Computed values

| Compound | Space group | System | Theory | Remark | Result |
|---|---|---|---|---|---|
| H interstitial in amorphous In-Ga-Zn-O (In:Ga:Zn = 1:3:2) | - | 168-atom cell, configuration 7 | DD-PBE0 | a learned potential made the glass; the activation energy is too high, to judge by measurements | long-range migration barrier from the deepest site (charge +1) 1.17 eV |
| L12 Rh3Ta | - | r2SCAN-relaxed structure | PBEsol + Boltzmann transport with a constant mean free path | the same calculation in r2SCAN missed its lab check | apparent carrier density from the size of the mean Hall coefficient at 295 K 6.20 ×10²² cm⁻³; Hall mobility at 295 K per nm of mean free path 1.03 cm²/(V s) |
| SiCl* → Cl* + Si* on Cu(111) | - | - | rev-vdW-DF2 | - | Si-Cl distance in the transition state (breaking bond) 2.64 Å; magnitude of the transition state's imaginary frequency (rigid slab) 92 cm-1; net Bader charge on the adsorbate in the transition state -0.09 e; zero-point correction to the forward barrier -0.03 eV |
| methylated amorphous SiO2 (a model of SiOCH), with 2.8 Si-CH3 and 1.4 OH per nm² | - | (dimethylamino)trimethylsilane adsorbed, 1.45 nm² cell | ωB97M-V//r²SCAN+rVV10 | not checked against measurements; one patch of a glass that a learned potential made; the slab may have a lower form | molecular adsorption energy (negative if bound) -0.82 eV |
| MoO2Br2* + H* → MoO2Br* + HBr* on Mo(110) (10.7 H/nm² precoverage) | - | cell cross-section 1.12 nm^2 | rev-vdW-DF2 | this method missed its lab check on clean surfaces' barriers; only an estimate, as no saddle converged; the clean surface's value is doubtful | energy of the transition state less that on the clean surface, both relative to the gas 1.82 eV |
| isolated neutral O–W diatomic system | - | lowest-lying state found, unrestricted orbitals | scalar-relativistic r²SCAN | - | expectation value of S² (0.5 Å apart) 0.00; expectation value of S² (0.6 Å apart) 0.00; expectation value of S² (0.7 Å apart) 0.00; expectation value of S² (0.8 Å apart) 2.00; expectation value of S² (0.9 Å apart) 2.00; expectation value of S² (1 Å apart) 1.00 |
| CF3-adsorbed hydroxylated α-Al2O3 (0001) surface, 15.3 bridging OH groups/nm² | - | molecular adsorption, coverage 0.73 nm⁻² | RPBE-D3//r²SCAN+rVV10 | not checked against measurements | adsorption energy (negative if bound) -0.22 eV |
| gaseous MgCl(NMe2)⁻ | - | doublet, anion of: chloro(dimethylamido)magnesium | ωB97X-D3(BJ) | - | Hirshfeld charge on the Mg atom 0.07 e; Hirshfeld charge on the Cl atom -0.50 e; Hirshfeld charge on the dimethylamido ligand -0.57 e; Hirshfeld spin population on the Mg atom 0.85; Hirshfeld spin population on the Cl atom 0.05; Hirshfeld spin population on the dimethylamido ligand 0.10 |
| ZB indium phosphide | - | Cd substituting for In, defects of charge -1 at 1×10²⁰ cm⁻³, 300 K, single-mode relaxation time approximation, no scattering by free electrons or holes | PBEsol (partly with r²SCAN force constants) + T-matrix and Boltzmann transport | the same calculation in r2SCAN missed its lab check on dopants that give free carriers; the defect's scattering is probably a little low | phonon frequency (below which 50% of the heat is carried) 1.3 THz; phonon mean free path (below which 50% of the heat is carried) 520 nm |
| a-In–Ga–Zn–O with cation ratio In:Ga:Zn = 1:3:6 | - | Zn atom (bonded to 4 O; 3.75 Å from the defect) at an O vacancy holding two H (charge +2; as one H on metal and a hydroxyl; the missing O was bonded to 1 Ga and 3 Zn; nearest metals Ga at 1.7 Å, Zn at 2.0 Å, Zn at 2.1 Å, Zn at 2.4 Å and Ga at 3.3 Å) | LAK on r²SCAN geometries | such values missed their lab check; a learned potential made the glass; includes a lasting rearrangement of the glass | quadrupole coupling C_Q of ⁶⁷Zn 26.1 MHz |
| an isolated pair of neutral C and As atoms | - | lowest electronic state found, head-on collision, by centre-of-mass energy | scalar-relativistic CCSD(T) | not checked against measurements | distance of closest approach (at 1000 eV) 0.3711 Å; distance of closest approach (at 3000 eV) 0.2262 Å |
| V_N defect in the interface region of Si3N4 on Si(001) | - | interface 1, depth 2.4 Å into a-Si3N4, 3 silicon neighbors | DFT-HSE06 | one site in one model; includes a wider rearrangement of the stack; not converged with the cell's size; this method missed its lab check; includes rebonding | mass-weighted displacement ΔQ between the charge states (+1/-1) 23.7 amu^½ Å |
| amorphous InGaZnO4 (cooled at 3 K/ps) | - | Ga atom (bonded to 4 O at 1.82 to 1.89 Å), defect-free, quenched sample 8 | LAK on r²SCAN geometries | such values missed their lab check; a learned potential made the glass | quadrupole coupling C_Q of ⁷¹Ga 18.1 MHz |
| CH3O* dissociation into CH3* + O* on ScSi(010) (Sc/Si termination, c < a < b setting) | - | - | r²SCAN+rVV10//rev-vdW-DF2 | the same calculation in rev-vdW-DF2 missed its lab check | activation barrier from the adsorbed reactant 1.69 eV |
| SiI3CH2CHCH2* on Si-terminated CoSi2(111) | - | - | optB88-vdW//rev-vdW-DF2 | the same calculation in rev-vdW-DF2 missed its lab check on binding energies | harmonic free energy of adsorption at 10 Pa (200 °C) 0.68 eV; harmonic free energy of adsorption at 10 Pa (300 °C) 1.01 eV; harmonic free energy of adsorption at 10 Pa (400 °C) 1.33 eV |
| hcp Ru(0001) / C11b MoSi2(110) junction | - | from bottom to top, 3:1 cell coincidence, strain no more than 1.9%, close-packed rows aligned | r²SCAN + Landauer transport | this method missed its lab check on sharp joins of pure metals; an idealized interface; sensitive to the cell, as the crystal has few channels | specific resistance 16.1 fΩ m²; mean electron reflection probability (incident from the lower Ru) 97.2 %; mean electron reflection probability (incident from the upper MoSi2) 58.2 %; Landauer conductance per area 0.04821 ×10¹⁵ S/m² |
| the reaction CHNH* → CNH* + H* on Si-terminated C49-TiSi2(021) (axes a < c < b) | - | - | harmonic transition-state theory on optB88-vdW//rev-vdW-DF2 | the same calculation in rev-vdW-DF2 missed its lab check on barriers | log10 of the forward rate constant in s⁻¹ (200 °C) 6.4; log10 of the forward rate constant in s⁻¹ (300 °C) 7.5; log10 of the forward rate constant in s⁻¹ (400 °C) 8.3; log10 of the backward rate constant in s⁻¹ (300 °C, per site at unit coverages) 9.2 |
| B- and P-doped silica glass with B:P:Si = 3:2:14 (simulated as Si28B6P4O75) | - | one CO molecule, at the bottleneck of one simulation cell, in a ring of 5 Si, 1 B, 1 P and 7 O atoms, centered 2.03 Å from the nearest atom of the unperturbed glass, shortest contact C–O 2.41 Å | r²SCAN+rVV10 | the glass is a bond-switching model | length of the hop over the barrier 4.6 Å; largest net move of an atom of the glass in the hop over the barrier 0.4 Å; barrier of that single hop from its shallower side (at coarser settings) 0.30 eV; barrier of that single hop from its deeper side (at coarser settings) 0.83 eV |
| atomic H on the Ir(111) surface | - | the most weakly bound atom of an adsorbed layer of 15.5 H atoms/nm² (9 per cell), with the others left on the surface, most stable site | rev-vdW-DF2 | - | height of H above the clean surface's top atoms 1.62 Å; distance from H to the nearest Ir 1.60 Å; distance from H to the nearest other H of the layer 2.42 Å; Bader charge of H -0.03 e |
| 4H-silicon carbide | - | Sc substituting for Si complexed with H in an interstitial position, 4H structure, net charge 0, Cs-symmetric geometry | PBEsol at r²SCAN's lattice | - | bond length H-C (at the defect) 1.103 Å |
| bare W(110) | - | reaction [C4H10O3P]H* + HfCp(NMe2)3 → [C4H10O3P]Hf(C5H5)(NMe2)2* + HNMe2 (HfCp(NMe2)3 = (cyclopentadienyl)tris(dimethylamido)hafnium) at a full inhibitor layer of butylphosphonic acid (bound by BuPO3H2 → PC4H10O3* + ½ H2; 5.4 per nm²), less one molecule per cell,, 1.48 nm² cell, gas at 10 Pa | transition-state theory on optB88-vdW//r²SCAN+rVV10 | not checked against measurements; a higher saddle may lie on the way; an unconfirmed saddle; the reference layer relaxed to a lower form; with estimated vibrations | Arrhenius activation energy of the reaction from the adsorbed state (250 °C) 1.22 eV; log10 of the rate constant of the reaction from the adsorbed state in s⁻¹ (250 °C) -3.5; log10 of the reaction probability per collision (250 °C) -16.1 |
| Si(001)-2×1 with all other surface sites capped by H | - | band of the antisymmetric Si-H stretch of SiH3 bonded to Ge (2 modes per cell) at the reacting site after the step Si2H6(g) → SiH3* + SiH3* (at neighbouring atoms of two dimers in one row (bare Si and bare Ge)), supercell cross-section 2.4 nm² | DFT-PBEsol | not checked against measurements; the product may have lower forms; rough, from few k-points | infrared intensity (per cell, summed over both in-plane directions) 49 km/mol |
| first transition state in the aqueous cleavage of the Sn-O bond of Sn(CH3)(OH)2-OSn(OH)2CH3 (a cluster model of a tin-oxo resist) by HBr | - | 3 further explicit waters, etchant at 1 mol/L, its parts already together, a path on which the metal first binds the new group; at this point: Sn-Br forms | ωB97M-V/SMD//B3LYP-D4 | - | Sn-O Wiberg bond order (bond to the leaving group) 0.51; intrinsic atomic orbital charge on the central Sn 1.84 e; intrinsic atomic orbital charge on the leaving O -0.85 e; Sn-Br Wiberg bond order (forming bond) 0.14 |
| amorphous form of HfF4 | - | reaction Hf* + pyridine(g) → Hf(py)* (py = pyridine) at a top Hf atom (originally bonded to 6 F), 1.39 nm^2 surface supercell | ωB97M-V//r²SCAN+rVV10 | not checked against measurements; one site of one small amorphous model | reaction energy of the ligand's uptake -1.84 eV |
| hydroxylated rutile SnO2(110), with 4.7 terminal OH and 4.7 bridging OH per nm², after replacing 7.0 OH per nm² by F | - | 1.29 nm^2 surface supercell | r²SCAN+rVV10 | sensitive to the slab's thickness | highest occupied level of the slab's upper half (relative to vacuum) -9.25 eV; lowest unoccupied level of the slab's upper half (relative to vacuum) -6.99 eV |
| aqueous conversion of [Sc(HO2)2(H2O)4]⁺ (distorted dodecahedral, singlet, ligand bound by 2 O and 2 OH, protonated at coordinated O ×2) to [Sc(HO2)2(H2O)3]⁺ (pentagonal bipyramidal, singlet, ligand bound by 2 O and 2 OH, protonated at coordinated O ×2) | - | balanced by liquid water; ligand, in any protonation state: peroxide | ωB97M-V/SMD//B3LYP-D4 with no outer waters | not checked against measurements | standard Gibbs energy change at 25 °C 6.6 kJ/mol |
| isolated neutral K–Ca diatomic system | - | state: lowest found, energy reference: free atoms | scalar-relativistic LDA | not checked against measurements | interaction energy (0.2 Å apart) 7424.9 eV; interaction energy (0.25 Å apart) 4785.7 eV; interaction energy (0.3 Å apart) 3177.7 eV; interaction energy (0.35 Å apart) 2177.7 eV; interaction energy (0.4 Å apart) 1550.7 eV; interaction energy (0.45 Å apart) 1138.5 eV |
| zinc-blende gallium arsenide | F-43m | O substituting for As complexed with H in an interstitial position, lowest formation energy configuration for each q | DFT-HSE06 | it may have changed its form | change in formation energy at -2% biaxial strain in the (001) plane in the most favourable orientation (charge 0) -223 meV |
| Ni/Si-terminated NiSi(111) with adsorbed CH3C(CH2)NH2 | - | - | detailed balance with unit sticking on rev-vdW-DF2 | this method missed its lab check on binding energies | log10 of the desorption rate constant in s⁻¹ (200 °C) -4.5; log10 of the desorption rate constant in s⁻¹ (300 °C) -0.4; log10 of the desorption rate constant in s⁻¹ (400 °C) 2.5 |
| a-SiCN:H with 39 at.% H (modeled as Si36N22C28H54) | - | one H2O molecule, at the TS, bottleneck of one cell, d(center–nearest atom) = 1.24 Å in the unperturbed host, guest–host d_min = 1.76 Å for H···N | r²SCAN+rVV10 | the glass is a bond-switching model; for the intact gas, which may also react with the glass | Bader charge of the molecule -0.05 e; longest bond length in the molecule 0.980 Å; largest displacement of an atom of the glass 1.97 Å; strain energy of the glass 0.82 eV |
| isolated neutral H–Sr diatomic system | - | state: lowest found, energy reference: free atoms | scalar-relativistic r²SCAN | not checked against measurements | interaction energy (0.25 Å apart) 501.9 eV; interaction energy (0.3 Å apart) 344.0 eV; interaction energy (0.35 Å apart) 248.8 eV; interaction energy (0.4 Å apart) 185.9 eV; interaction energy (0.45 Å apart) 141.4 eV; interaction energy (0.5 Å apart) 108.6 eV |
| isolated neutral Mn–Br diatomic system | - | state: lowest found, energy reference: free atoms | scalar-relativistic r²SCAN | not checked against measurements | interaction energy (1.2 Å apart) 45.06 eV; interaction energy (1.3 Å apart) 28.15 eV; interaction energy (1.4 Å apart) 17.16 eV; interaction energy (1.5 Å apart) 9.914 eV; interaction energy (1.6 Å apart) 5.114 eV; interaction energy (1.8 Å apart) -0.076 eV |